DFT results

At the r2SCAN meta-GGA level, Zn on Al's site next to Zr on Al's site in α-Al2O3 (space group R-3c) (in its lowest form at each charge) (remark: the supercell may bias an open shell's anisotropy; not checked against measurements) shows a lowest principal value of the elastic dipole (positive if it expands the crystal) (charge -1, Fermi level at the valence band top) of 20.2 eV, a middle principal value of the elastic dipole (positive if it expands the crystal) (charge -1, Fermi level at the valence band top) of 31.1 eV and a highest principal value of the elastic dipole (positive if it expands the crystal) (charge -1, Fermi level at the valence band top) of 35.3 eV.

At the r2SCAN meta-GGA level, a vacancy of Se next to a vacancy of Se in zinc-blende ZnSe (space group F-43m) (in its lowest form at each charge) (remark: not checked against measurements) shows a lowest principal value of the elastic dipole (positive if it expands the crystal) (charge +2, Fermi level at the valence band top) of -2.2 eV, a middle principal value of the elastic dipole (positive if it expands the crystal) (charge +2, Fermi level at the valence band top) of 4.4 eV and a highest principal value of the elastic dipole (positive if it expands the crystal) (charge +2, Fermi level at the valence band top) of 5.7 eV.

At the r2SCAN meta-GGA level, Hf on Y's site next to Si on Y's site in cubic Y2O3 (space group Ia-3) (in its lowest form at each charge) (remark: not checked against measurements) shows a lowest principal value of the elastic dipole (positive if it expands the crystal) (charge 0) of -17.6 eV, a middle principal value of the elastic dipole (positive if it expands the crystal) (charge 0) of -11.7 eV and a highest principal value of the elastic dipole (positive if it expands the crystal) (charge 0) of 0.5 eV.

At the r2SCAN meta-GGA level, a calcium atom occupying an aluminum lattice site next to a hydrogen interstitial defect in AlN (charge-state-specific ground-state geometry) (remark: the pair may not be bound; not checked against measurements) shows a lowest principal value of the elastic dipole (positive if it expands the crystal) (charge -2, Fermi level at the valence band top) of 7.6 eV, a middle principal value of the elastic dipole (positive if it expands the crystal) (charge -2, Fermi level at the valence band top) of 29.0 eV and a highest principal value of the elastic dipole (positive if it expands the crystal) (charge -2, Fermi level at the valence band top) of 30.5 eV.

According to HSE06 hybrid DFT, a gallium atom occupying a hafnium lattice site next to a nitrogen atom occupying an oxygen lattice site in HfZrO₄ (space group Pc) (ordered alloy, lowest-energy configuration for each charge state) (remark: the supercell may bias an open shell's anisotropy; not checked against measurements) has a lowest principal value of the elastic dipole (positive if it expands the crystal) (charge +1, Fermi level at the valence band top) of 1.5 eV, a middle principal value of the elastic dipole (positive if it expands the crystal) (charge +1, Fermi level at the valence band top) of 4.8 eV and a highest principal value of the elastic dipole (positive if it expands the crystal) (charge +1, Fermi level at the valence band top) of 7.9 eV.

According to HSE06 hybrid DFT, an iron interstitial defect in rhombohedral perovskite LaAlO₃ (minimum-energy geometry along the jump path) (remark: rough, as the host's stress is far from linear; a rival form or path lies close; the supercell may bias an open shell's anisotropy; not checked against measurements) has a lowest principal value of the elastic dipole (positive if it expands the crystal) (charge +3, Fermi level at the valence band top) of 16.1 eV, a middle principal value of the elastic dipole (positive if it expands the crystal) (charge +3, Fermi level at the valence band top) of 19.1 eV and a highest principal value of the elastic dipole (positive if it expands the crystal) (charge +3, Fermi level at the valence band top) of 40.3 eV.

According to r2SCAN meta-GGA, an aluminum atom occupying a germanium lattice site next to an yttrium atom occupying a germanium lattice site in α-quartz GeO₂ (space group P3₁21) (charge-state-specific ground-state geometry) (remark: the supercell may bias an open shell's anisotropy; not checked against measurements) has a lowest principal value of the elastic dipole (positive if it expands the crystal) (charge -1, Fermi level at the valence band top) of 2.8 eV, a middle principal value of the elastic dipole (positive if it expands the crystal) (charge -1, Fermi level at the valence band top) of 3.9 eV and a highest principal value of the elastic dipole (positive if it expands the crystal) (charge -1, Fermi level at the valence band top) of 7.9 eV.

At the HSE06 hybrid DFT level, interstitial Au in BN (space group F-43m) (in the lowest form on its migration path) (remark: not checked against measurements) shows a lowest principal value of the elastic dipole (positive if it expands the crystal) (charge -1, Fermi level at the valence band top) of 45.8 eV, a middle principal value of the elastic dipole (positive if it expands the crystal) (charge -1, Fermi level at the valence band top) of 62.7 eV and a highest principal value of the elastic dipole (positive if it expands the crystal) (charge -1, Fermi level at the valence band top) of 91.7 eV.